First-principles data

crystal  case  functional  substitution energy [eV]
HfSnPtS6  antimony at the platinum position (SbPt) in a sheet, 1 in 4  HSE06  1.16